First-principles data

With rev-vdW-DF2, we obtain for 2L α-In2Se3 (AcBbA/BcCaB, tetrahedral sides inward) (planes listed from the bottom, A/B/C for anions, doped via symmetric top and back gates, Fermi-Dirac smearing of 300 K, atomic coordinates frozen) (remark: not checked against measurements) a share of the carriers on layer 1 from the bottom with 0.3×10¹³ electrons per cm² of 0.48, a share of the carriers on layer 2 from the bottom with 0.3×10¹³ electrons per cm² of 0.52, a share of the carriers on layer 1 from the bottom with 1×10¹³ electrons per cm² of 0.49, a share of the carriers on layer 2 from the bottom with 1×10¹³ electrons per cm² of 0.51, a share of the carriers on layer 1 from the bottom with 3×10¹³ electrons per cm² of 0.49 and a share of the carriers on layer 2 from the bottom with 3×10¹³ electrons per cm² of 0.51.
Calculations on AbA-BcB-AbA-BcB-stacked 4-layer MoS2 (planes listed from the bottom, A/B/C for anions, doped via symmetric top and back gates, Fermi-Dirac smearing of 300 K, atomic coordinates frozen) with rev-vdW-DF2 (remark: not checked against measurements) yield a share of the carriers on layer 1 from the bottom with 0.3×10¹³ electrons per cm² of 0.17, a share of the carriers on layer 2 from the bottom with 0.3×10¹³ electrons per cm² of 0.29, a share of the carriers on layer 3 from the bottom with 0.3×10¹³ electrons per cm² of 0.40, a share of the carriers on layer 4 from the bottom with 0.3×10¹³ electrons per cm² of 0.14, a share of the carriers on layer 1 from the bottom with 1×10¹³ electrons per cm² of 0.20 and a share of the carriers on layer 2 from the bottom with 1×10¹³ electrons per cm² of 0.28.
Calculations on a parallel bilayer of MoSe2 on WSe2 in AbA CaC stacking (sites lettered from the bottom, anions in capitals, strained to a common lattice, doped by two symmetric gates, carriers at 300 K, atoms held fixed) with rev-vdW-DF2 (remark: not checked against measurements) yield a share of the carriers on layer 1 from the bottom with 0.3×10¹³ electrons per cm² of 0.21, a share of the carriers on layer 2 from the bottom with 0.3×10¹³ electrons per cm² of 0.79, a share of the carriers on layer 1 from the bottom with 1×10¹³ electrons per cm² of 0.22, a share of the carriers on layer 2 from the bottom with 1×10¹³ electrons per cm² of 0.78, a share of the carriers on layer 1 from the bottom with 3×10¹³ electrons per cm² of 0.26 and a share of the carriers on layer 2 from the bottom with 3×10¹³ electrons per cm² of 0.74.
Calculations on bilayer HfSe2 stacked AbC AcB with one layer rotated in plane by 180° (planes listed from the bottom, A/B/C for anions, doped via symmetric top and back gates, Fermi-Dirac smearing of 300 K, atomic coordinates frozen) with rev-vdW-DF2 with spin-orbit coupling (remark: not checked against measurements) yield a share of the carriers on layer 1 from the bottom with 0.3×10¹³ electrons per cm² of 0.15, a share of the carriers on layer 2 from the bottom with 0.3×10¹³ electrons per cm² of 0.85, a share of the carriers on layer 1 from the bottom with 1×10¹³ electrons per cm² of 0.28, a share of the carriers on layer 2 from the bottom with 1×10¹³ electrons per cm² of 0.72, a share of the carriers on layer 1 from the bottom with 3×10¹³ electrons per cm² of 0.40 and a share of the carriers on layer 2 from the bottom with 3×10¹³ electrons per cm² of 0.60.
Calculations on a pair of identically oriented GaSe monolayers stacked as AbbA BccB (planes listed from the bottom, A/B/C for anions, doped via symmetric top and back gates, Fermi-Dirac smearing of 300 K, atomic coordinates frozen) with rev-vdW-DF2 with spin-orbit coupling (remark: not checked against measurements) yield a share of the carriers on layer 1 from the bottom with 0.3×10¹³ electrons per cm² of 0.50, a share of the carriers on layer 2 from the bottom with 0.3×10¹³ electrons per cm² of 0.50, a share of the carriers on layer 1 from the bottom with 1×10¹³ electrons per cm² of 0.51, a share of the carriers on layer 2 from the bottom with 1×10¹³ electrons per cm² of 0.49, a share of the carriers on layer 1 from the bottom with 3×10¹³ electrons per cm² of 0.52 and a share of the carriers on layer 2 from the bottom with 3×10¹³ electrons per cm² of 0.48.
With rev-vdW-DF2, we obtain for a 3R-like MoSi2N4 homobilayer with the stacking sequence AbBcBbA BcCaCcB (planes listed from the bottom, A/B/C for anions, doped via symmetric top and back gates, Fermi-Dirac smearing of 300 K, atomic coordinates frozen) (remark: not checked against measurements) a share of the carriers on layer 1 from the bottom with 0.3×10¹³ electrons per cm² of 0.05, a share of the carriers on layer 2 from the bottom with 0.3×10¹³ electrons per cm² of 0.95, a share of the carriers on layer 1 from the bottom with 1×10¹³ electrons per cm² of 0.25, a share of the carriers on layer 2 from the bottom with 1×10¹³ electrons per cm² of 0.75, a share of the carriers on layer 1 from the bottom with 3×10¹³ electrons per cm² of 0.40 and a share of the carriers on layer 2 from the bottom with 3×10¹³ electrons per cm² of 0.60.
Calculations on a parallel bilayer of WSi2N4 in AbBcBbA BcCaCcB stacking (sites lettered from the bottom, anions in capitals, doped by two symmetric gates, carriers at 300 K, atoms held fixed) with rev-vdW-DF2 with spin-orbit coupling (remark: not checked against measurements) yield a share of the carriers on layer 1 from the bottom with 0.3×10¹³ electrons per cm² of 0.05, a share of the carriers on layer 2 from the bottom with 0.3×10¹³ electrons per cm² of 0.95, a share of the carriers on layer 1 from the bottom with 1×10¹³ electrons per cm² of 0.26, a share of the carriers on layer 2 from the bottom with 1×10¹³ electrons per cm² of 0.74, a share of the carriers on layer 1 from the bottom with 3×10¹³ electrons per cm² of 0.40 and a share of the carriers on layer 2 from the bottom with 3×10¹³ electrons per cm² of 0.60.
Calculations on bilayer SnS2 stacked AbC AcB with one layer rotated in plane by 180° (planes listed from the bottom, A/B/C for anions, doped via symmetric top and back gates, Fermi-Dirac smearing of 300 K, atomic coordinates frozen) with LDA (remark: not checked against measurements) yield a share of the carriers on layer 1 from the bottom with 0.3×10¹³ electrons per cm² of 0.35, a share of the carriers on layer 2 from the bottom with 0.3×10¹³ electrons per cm² of 0.65, a share of the carriers on layer 1 from the bottom with 1×10¹³ electrons per cm² of 0.36, a share of the carriers on layer 2 from the bottom with 1×10¹³ electrons per cm² of 0.64, a share of the carriers on layer 1 from the bottom with 3×10¹³ electrons per cm² of 0.40 and a share of the carriers on layer 2 from the bottom with 3×10¹³ electrons per cm² of 0.60.